crystal	symmetry	case	functional	remark	result
amorphous SiO2 with 4.1 OH per nm²	-	etch step (*O)2SiF2 + SF4(g) → (*O)SiF3 + *OSF3 (SF4 breaking the Si-O back bond; once the site has reacted with 1 HF), at the Si that starts bonded to F at 1.57, F at 1.58, O at 1.59 and O at 1.61 Å, whose 1.61 Å bond breaks, 1.45 nm² cell	HSE06-D3(BJ)//r2SCAN+rVV10 with a ωB97M-V cluster correction	r2SCAN+rVV10 missed its lab check on barriers; a higher saddle may lie on the way; a lower path may exist; one patch of a glass that a learned potential made; one site of one small amorphous model; the surface is metastable, as it has a lower form	activation energy from the adsorbed state 0.75 eV; energy of the transition state with respect to the infinitely separated reactants 0.18 eV; activation energy of the reverse reaction 0.46 eV
SiH$_{3}$N(C(CH$_{3}$)(NCH(CH$_{3}$)$_{2}$))(CH(CH$_{3}$)$_{2}$)/Cu(111)	-	-	rev-vdW-DF2	a lower, chelated state may have been missed	ΔZPE of adsorption -0.06 eV; Bader charge on the adsorbate (net) -0.09 e; work function change upon adsorption at one adsorbate per 1.41 nm² -1.31 eV; highest-frequency harmonic mode of the adsorbate 3121 1/cm
amorphous InGaZnO4 (cooled at 3 K/ps)	-	O atom (bonded to 2 In and 2 Zn; 2.79 Å from the defect) at an O vacancy holding two H (charge 0; as two H on metals; the missing O was bonded to 2 In and 2 Zn; nearest metals In at 2.0 Å, Zn at 2.0 Å, Zn at 2.2 Å, In at 2.7 Å and Ga at 3.3 Å)	LAK on r2SCAN geometries	such values missed their lab check; a learned potential made the glass	C_Q(¹⁷O) 2.37 MHz
diamond-cubic germanium	Fd$\bar{3}$m	pair made of sulfur on a lattice site and hydrogen at an interstitial site ($\mathrm{S_{Ge}}$–$\mathrm{H_{i}}$), in its lowest form at each charge	DFT-r2SCAN	-	trace of the relaxation volume tensor for q = +1, E$_{F}$ at the VBM 11.2 Å³; trace of the relaxation volume tensor for q = +1, E$_{F}$ at the CBM 18.7 Å³; rate of change of the formation energy with equibiaxial tensile strain in (001), charge +1, Fermi level at the top of the valence band -66 meV/%; dE_f/dε for uniaxial stress ∥ [110] (ε > 0 in tension, q = +1, E$_{F}$ = E$_{VBM}$, min. over orientations) -74 meV/%; max. dE_f/dε over orientations (uniaxial stress ∥ [110], tensile ε > 0, q = +1, E$_{F}$ = E$_{VBM}$) 10 meV/%
vacuum-separated HfO$_{2}$ (100) slab containing 6 cation planes and constructed from the non-centrosymmetric orthorhombic structure (space group Pca2_1)	-	polar axis c, bare	LDA on r2SCAN+rVV10 geometries	not checked against measurements; it may have no barrier to the lower form; only metastable	surface energy per unit area (mean of both faces) 1.91 J/m^2; energy with respect to the bulk monoclinic (P21/c) phase 551.1 meV per cation; magnitude of the vacuum potential step across the slab 0.00 eV
amorphous InGaO_x (In/Ga = 2/1)	-	O atom (bonded to 1 In and 2 Ga; 3.67 Å from the defect) at interstitial H (charge +1; as a hydroxyl; nearest metals Ga at 2.5 Å, In at 2.7 Å, In at 2.8 Å, Ga at 3.1 Å and In at 3.1 Å)	HSE06 on r2SCAN geometries	such values missed their lab check; a learned potential made the glass; includes a lasting rearrangement of the glass	C_Q(¹⁷O) -4.81 MHz
ordered Hf$_{0.5}$Zr$_{0.5}$O$_{2}$	Pc	pair made of strontium on the hafnium site and tungsten on the hafnium site ($\mathrm{Sr_{Hf}}$–$\mathrm{W_{Hf}}$), polar orthorhombic phase, Hf and Zr in alternate (001) planes, charge +1, spin 1/2, about C1 symmetry, nucleus: O with 2 Hf at 2.02 to 2.15 Å and 1 Zr at 2.16 Å, 4.56 Å from the atom with the most spin	DFT-HSE06	this charge is never the stable one	smallest-magnitude principal value of the ¹⁷O hyperfine tensor -0.03 MHz; ¹⁷O HFC principal value A$_{ii}$ (second largest in magnitude) 0.07 MHz; largest-magnitude principal value of the ¹⁷O hyperfine tensor -9.09 MHz; core spin-polarisation contribution to A$_{iso}$(¹⁷O) 2.47 MHz
alpha-Al2O3	R-3c	Sc on Al's site, charge -1, 1 unpaired electron, no free-carrier scattering, 1e20 defects/cm³, averaged over directions	r2SCAN + T-matrix and Boltzmann transport	this method missed its lab check on dopants that give free carriers; the defect's scattering is probably a little low; leaves out scattering by the defect's spin or reorientation	κ$_{lat}$ at room temperature with the defect modeled as a pure force-constant perturbation 35.2 W/m·K
a single Zn adatom on W(211)	-	-	transition-state theory on r2SCAN+rVV10 with PBEsol's prefactor	this method missed its lab check on barriers; the program warned about an electronic state; the slab's magnetism may be an artefact	site-to-site jump frequency per path along the second-easiest direction at 25 °C 5.6e-05 s⁻¹; site-to-site jump frequency per path along the second-easiest direction at 100 °C 0.14 s⁻¹; site-to-site jump frequency per path along the second-easiest direction at 250 °C 1000 s⁻¹; site-to-site jump frequency per path along the second-easiest direction at 400 °C 140000 s⁻¹
Si vacancy with added H near the interface of SiO2 on Si(001) (model 2)	-	2.7 Å into the Si from interface 1	DFT-HSE06	one site in one model; includes a wider rearrangement of the stack; not checked against measurements	binding energy referenced to interstitial hydrogen 7.0 Å inside the silicon (positive when bound, Fermi level at the silicon valence band edge) 1.38 eV; energy gained on trapping H from an interstitial site 7.0 Å deep in the Si with E$_{F}$ at Si midgap 2.02 eV; hydrogen binding energy relative to its interstitial position 7.0 Å into the silicon (Fermi energy at the conduction-band minimum of Si, positive if favourable) 1.94 eV
excess oxygen atom in a-Ni$_{50}$Zr$_{50}$	-	in one cell, at the most stable site, with nearby atoms Zr 2.09, Zr 2.13, Zr 2.13, Zr 2.14 Å away	DFT-r2SCAN	a learned potential made the glass	partial charge on oxygen from Bader analysis -1.39 e; est. partial vol. of O 4.8 Å³; displacement of the most displaced host atom (Zr) 0.35 Å
amorphous In-Ga-Zn oxide (In:Ga:Zn = 2:1:3)	-	In atom (bonded to 5 O; 3.00 Å from the defect) at interstitial H (charge -1; as a hydroxyl; nearest metals Zn at 2.6 Å, Zn at 2.6 Å, In at 2.6 Å, In at 2.8 Å and In at 2.8 Å)	DFT-r2SCAN	not checked against measurements; a learned potential made the glass; it may ionize in a larger cell; metals trap two of the electrons, and in HSE06 such forms are almost never as stable as charge +1; includes a lasting rearrangement of the glass; without the cell's charged background, about 0.2 eV higher per unit of positive charge; with the core hole its sign may differ	In 1s binding energy shift in the initial-state approximation, relative to the In mean in the pristine film 0.29 eV; ΔE$_{B}$(In 1s, initial state) with respect to the same site in the defect-free cell 0.18 eV
2H-MoTe$_{2}$ (P63/mmc) substitutionally doped with bromine to 5.4×10²⁰ cm⁻³ (2.08% of the tellurium sites)	-	bulk layered crystal, periodic array of neutral dopants, at the undoped r2SCAN+rVV10 lattice, site symmetry m, no spin-orbit coupling	TASK on r2SCAN+rVV10 geometries	not checked against measurements; another form is close in energy, and other methods may prefer it	theoretical average majority-spin in-gap impurity band energy relative to the VBM 0.68 eV; theoretical offset from the valence band maximum to the bottom of the majority-spin in-gap dopant band 0.56 eV; theoretical in-gap IB maximum, E$_{max}$ − E$_{v}$ (majority spin) 0.74 eV; electron occupancy of the in-gap impurity band in the majority-spin channel 100 %; Br character of the majority-spin in-gap impurity band 3 %; projection of the spin-up (majority) in-gap impurity band onto the atoms adjacent to Br 58 %
dissociation of adsorbed NH$_{3}$ into NH$_{2}$* and H* on Ru(10$\bar{1}$5) bearing 1.2 2,4-dimethylpentadienyl per nm²	-	1.69 nm² cell, dmpd: 2,4-dimethylpentadienyl	optB88-vdW//rev-vdW-DF2	the same calculation in rev-vdW-DF2 missed its lab check on clean surfaces' barriers; the clean surface's cell may differ in width	difference in gas-referenced transition-state energy between the covered and clean surfaces (covered − clean) 0.22 eV
oxidation by aqueous H$_{2}$O$_{2}$ of the Si–Si bond in silicon modeled as a Si(SiH$_{3}$)(OH)$_{2}$–SiH$_{3}$ cluster	-	4 further explicit waters, etchant at 1 mol/L, multistep oxidation	ωB97M-V/SMD//B3LYP-D4	this method missed its lab check; the change with temperature is unreliable	overall free-energy barrier ΔG‡ (80 °C, largest climb from the reactants or any earlier minimum) 100.4 kJ mol⁻¹; log10 of the per-bond transition state theory rate in s⁻¹ at 80 °C in 1 M etchant -2.0
amorphous In-Ga-Zn oxide (In:Ga:Zn = 5:1:6)	-	O atom (bonded to 3 In and 1 Ga; 3.87 Å from the defect) at an O vacancy (charge 0; the missing O was bonded to 3 In; nearest metals In at 1.5 Å, In at 2.2 Å, In at 2.6 Å, In at 3.5 Å and Zn at 3.5 Å)	DFT-r2SCAN	not checked against measurements; a learned potential made the glass; includes a lasting rearrangement of the glass; with the core hole its sign may differ	O 1s binding energy shift in the initial-state approximation, relative to the O mean in the pristine film 0.30 eV; ΔE$_{B}$(O 1s, initial state) with respect to the same site in the defect-free cell -0.10 eV
amorphous phase of In-Ga-Zn-O with 3:2:1 cation stoichiometry	-	O atom (bonded to 2 In and 1 Zn; 2.38 Å from the defect) at an O vacancy (charge +2; the missing O was bonded to 1 Ga and 3 Zn; nearest metals Zn at 2.4 Å, Zn at 2.5 Å, Zn at 2.6 Å, Ga at 2.7 Å and In at 3.1 Å)	DFT-r2SCAN	not checked against measurements; a learned potential made the glass; without the cell's charged background, about 0.2 eV higher per unit of positive charge; with the core hole its sign may differ	O 1s binding energy shift in the initial-state approximation, relative to the O mean in the pristine film -0.60 eV; ΔE$_{B}$(O 1s, initial state) with respect to the same site in the defect-free cell 0.20 eV
4H-silicon carbide	P6$_{3}$mc	pair made of chlorine on the carbon site and oxygen at an interstitial site ($\mathrm{Cl_{C}}$–$\mathrm{O_{i}}$), 4H polytype, charge 0, Cs symmetry	DFT-r2SCAN	-	average O–Si bond length over 2 bonds to the defect O 1.692 Å; net spin magnetic moment 1 Bohr magnetons
NbC (niobium monocarbide)	Fm$\bar{3}$m	fluorine interstitial migration, at rest F takes a site of C and pushes that atom out, under 1 bar of F2, as if the solution stayed dilute and no compound formed	r2SCAN+rVV10 + harmonic transition-state theory on rescaled r2SCAN geometries and vibrations	not checked against measurements; the defect's cell may have distorted, which slightly raises its energy; one saddle of the network is mostly a move of host atoms, with an assumed prefactor	log₁₀ of the permeability Φ (atoms m⁻¹ s⁻¹) at 100 °C -27.5; log₁₀ of the permeability Φ (atoms m⁻¹ s⁻¹) at 400 °C -7.4; log₁₀ of the permeability Φ (atoms m⁻¹ s⁻¹) at 800 °C 2.1
freestanding ($\bar{1}$11)-oriented monoclinic ZrO$_{2}$ (P21/c) thin film with a thickness of 6 cation layers	-	with 2 H2O taken up on each face, doped with 1 Si for Zr per 44 Å² cell, dopants in the middle layers	r2SCAN+rVV10	not checked against measurements; sensitive to the arrangement of H	abs. change in face-to-face E$_{vac}$ offset (doped vs. undoped) 0.46 eV
shorted capacitor of polar (Pca21) Hf0.5Zr0.5O2 (001) on Ti-ended TiN(111) and under Ta(110)	-	8 cation planes thick, ordered alloy, rock-salt TiN and bcc Ta strained to fit the film, abrupt single-domain model, polarization counted from cubic fluorite, polarized away from the top interface, at the interface that the polarization points toward	r2SCAN+rVV10	not checked against measurements; the film became distorted at an interface; the film reconstructed here	areal number density of film O to electrode Ti contacts 22.7 per nm²; closest O(film)···Ti(electrode) contact 2.09 Å; interatomic distance averaged over O(film)···Ti(electrode) contacts 2.18 Å; areal number density of film Hf to electrode Ti contacts 12.6 per nm²; closest Hf(film)···Ti(electrode) contact 2.87 Å; interatomic distance averaged over Hf(film)···Ti(electrode) contacts 3.27 Å
AlBr$_{2}$I on aluminum-terminated D0₂₃-structured ZrAl$_{3}$(110)	-	-	r2SCAN+rVV10//rev-vdW-DF2	the same calculation in rev-vdW-DF2 missed its lab check on binding energies	harmonic Gibbs free energy of adsorption at 10 Pa and 200 °C -1.22 eV; harmonic Gibbs free energy of adsorption at 10 Pa and 300 °C -0.95 eV; harmonic Gibbs free energy of adsorption at 10 Pa and 400 °C -0.69 eV
wurtzite GaN with As on 2.08% of the anion sites	-	stress-free, Ga48N47As cell, uniform polarization reversal through the layered hexagonal structure	r2SCAN+rVV10	this method missed its lab check; real films switch at far lower fields	forward-switching intrinsic E$_{c}$, from the steepest gradient of the energy–polarization path 38.3 MV/cm; E$_{c}$ (intrinsic, max. path slope, backward) 38.5 MV/cm
sinoite (disilicon dinitride oxide)	-	bismuth on the silicon site ($\mathrm{Bi_{Si}}$), charge -2, spin 1/2, about C1 symmetry, nucleus: O with 1 Si at 1.60 Å and 1 Bi at 2.08 Å, 2.08 Å from the atom with the most spin	DFT-HSE06	this charge is never the stable one	isotropic ¹⁷O hyperfine constant A$_{iso}$ 0.30 MHz; ¹⁷O anisotropic HFCC A$_{aniso}$ (A∥ = A$_{iso}$ + 2A_aniso) -5.85 MHz; ¹⁷O quadrupolar coupling constant C$_{Q}$ 4.00 MHz; EFG asymmetry (V$_{xx}$ − V$_{yy}$)/V$_{zz}$ 0.36; ∫(ρ↑ − ρ↓) dV over the atom's Voronoi cell 0.034 electrons; integrated p spin density inside the atomic PAW sphere 0.015 electrons
gas-phase dissociation Sb(SiMe3)Cl2⁺ → Sb(SiMe3)Cl⁺ (rearranged) + Cl	-	-	ωB97M-V//ωB97X-D3(BJ)	not checked against measurements	0 K dissociation energy 2.53 eV
GaSb	F-43m	interstitial O at the Sb core of the 30° Shockley partial, Burgers vector 1/6⟨112⟩, line along ⟨110⟩, glide plane (111), core structure: glide set, with its core atoms paired along the line, one defect per 17.3 Å of line	HSE06 on r2SCAN geometries	the same calculation in r2SCAN missed its lab check in Si; an electronic state is unsure	binding energy to the dislocation (positive = attractive) at a Fermi level 0.1 eV above the VBM 0.61 eV; binding energy to the dislocation (positive = attractive) at a Fermi level 0.65 eV above the VBM 0.81 eV
hydroxylated monoclinic ZrO2(-111), with 4.5 bridging OH per nm²	-	surface Zr atom (bonded to 6 O, and to N of the adsorbate; 1.2 Å below the adsorbate-free surface's top heavy atom) beside the adsorbed product of the step O-Zr(C5H5)(NMe2)2* + O3 → O-Zr(C5H5)(NMe2)(NMeCH2-OOOH)* (earlier: ZrCp(NMe2)3 binds at O-H and loses NMe2 as HNMe2), coverage 0.75 per nm²	r2SCAN+rVV10	the product may have lower forms	minimum Zr–O bond length 2.08 Å; maximum bond distance r$_{max}$(Zr–O) 2.23 Å; d(Zr–N_ads) 2.47 Å
β-gallium(III) oxide	-	pair made of calcium on the gallium site and hafnium on the gallium site ($\mathrm{Ca_{Ga}}$–$\mathrm{Hf_{Ga}}$), charge +1, spin 1/2, on the Ga site with 6 O at a mean 2.00 Å and the Ga site with 6 O at a mean 2.00 Å, about C1 symmetry, nucleus: Ga with 6 O at 1.94 to 2.08 Å, 4.35 Å from the atom with the most spin	r2SCAN on HSE06 geometries	the isotropic part lacks core polarization; in a test radical the isotropic part was over 25% off the all-electron value	isotropic hf interaction constant a of ⁶⁹Ga -15.2 MHz; axial hyperfine coupling constant b of ⁶⁹Ga (with A∥ = a + 2b) 0.87 MHz
Mo-for-Sc substitution at the Σ11 (113) symmetric [1$\bar{1}$0] tilt GB in Al$_{3}$Sc (L1_2)	-	substituting on the most open Sc site, one solute atom per 1.11 nm²	DFT-r2SCAN	not checked against measurements	energy change on moving the solute from a substitutional site in bulk Al$_{3}$Sc to the segregation site 0.30 eV
Co (cobalt)	P6$_{3}$/mmc	in shear on (11-22) along [-1-123], other stresses relaxed	DFT-r2SCAN	not checked against measurements; the functionals may not fail in the same way; this functional wrongly puts hcp cobalt above fcc, which may make its peak early	critical engineering shear strain at the stress peak 8.8 %
zincblende aluminum arsenide	F$\bar{4}$3m	germanium on the arsenic site ($\mathrm{Ge_{As}}$), charge +1, 2 unpaired electrons, no free-carrier scattering, 1e20 defects/cm³	r2SCAN + T-matrix and Boltzmann transport	this method missed its lab check on dopants that give free carriers; the defect's scattering is probably a little low; leaves out scattering by the defect's spin or reorientation; rough, as its electronic state depends on the k-points; sensitive to a small gap between the defect's levels	⟨τ$_{ph}$-def⁻¹⟩ at 0.5 THz 0.069 ns⁻¹; ⟨τ$_{ph}$-def⁻¹⟩ at 1 THz 1.4 ns⁻¹; ⟨τ$_{ph}$-def⁻¹⟩ at 1.5 THz 11 ns⁻¹; ⟨τ$_{ph}$-def⁻¹⟩ at 2 THz 63 ns⁻¹; ⟨τ$_{ph}$-def⁻¹⟩ at 3 THz 82 ns⁻¹; ⟨τ$_{ph}$-def⁻¹⟩ at 4 THz 81 ns⁻¹
In monovacancy near the interface of Al$_{2}$O$_{3}$-capped, As-terminated In$_{0.5}$Ga$_{0.5}$As(001)	-	5.4 Å into the In0.5Ga0.5As from interface 2, the lower As-terminated (001) face of In0.5Ga0.5As against Al2O3, at a site bonded to 4 As	DFT-HSE06	one site in one model	net spin polarization N↑ − N↓ in charge state -1 0.00 Bohr magnetons; shortest distance between As atoms on opposite sides of the vacancy, charge state -1 3.57 Å